{"compound": "monoclinic C₁₈H₉BO₃", "space_group": "C2/c, monoclinic", "method": "r2SCAN+rVV10 shifted to the HSE06 gap", "long-wavelength limit of the optical refractive index n∞": 1.97, "high-frequency relative permittivity": 3.90, "refractive index at 589 nm": 2.07, "birefringence Δn at long wavelengths": 0.624, "optical anisotropy Δn (589 nm)": 0.732, "Abbe number": 12}
{"compound": "monoclinic Y₄AlSi₄", "space_group": "C2/m, monoclinic", "method": "r2SCAN", "remark": "metallic, and in good metals electrons carry most of the heat", "Pugh ratio (K/G)": 1.42, "speed of sound (longitudinal) [km/s]": 6.40, "shear wave velocity [km/s]": 3.86, "vm [km/s]": 4.27, "T_Debye [K]": 461, "lower limit of lattice thermal conductivity [W/m-K]": 1.0}
{"compound": "rhombohedral K₂LiMoCl₆", "space_group": "R3̄m, rhombohedral", "method": "r2SCAN+U+rVV10", "volume [Å3/atom]": 24}
{"compound": "tetragonal SrNiIrB₂", "space_group": "I4̄m2, tetragonal", "method": "r2SCAN", "volume-normalised absorption cross-section of a small spherical particle in water over 400–700 nm [μm²/μm³]": 20, "volume-normalised absorption cross-section of a small spherical particle in water over 700–1350 nm [μm²/μm³]": 8.6}
{"compound": "triclinic LiC₅H₃O₄N₂·H₂O", "space_group": "P1, triclinic", "method": "r2SCAN + spin-orbit coupling", "spin-orbit-induced spin splitting in the valence band [meV]": 1, "conduction-band spin splitting [meV]": 0.00}
{"compound": "orthorhombic LiAgCo₂F₈", "space_group": "Cmmm, orthorhombic", "method": "r2SCAN+U", "average Bader volume of Li [Å^3]": 3.2, "average Bader volume of Ag [Å^3]": 16.3, "average Bader volume of Co [Å^3]": 7.9, "average Bader volume of F [Å^3]": 13.8}
{"compound": "monoclinic RhPoCl", "space_group": "C2/m, monoclinic", "method": "r2SCAN+rVV10", "enthalpy of formation [eV atom⁻¹]": -0.6}
{"compound": "YAg7Al5", "space_group": "Imm2", "method": "r2SCAN", "enthalpy of formation [eV atom⁻¹]": -0.2}